Crystal, Space group, Case, Theory, Result
Sn2SSe, Pmn21, at 2 GPa, r²SCAN+rVV10, calculated energy band gap 0.76 eV
TiZrBa2Se6, No. 25, -, AM05, mean atomic volume 27.0 Å³/atom
cubic RuCaO3, -, -, PBEsol, net magnetic moment μ 0.34 μB per atom
PtMg2, No. 180, -, PET-OMat-S (machine-learned potential), mean atomic volume 19.2 Å³/atom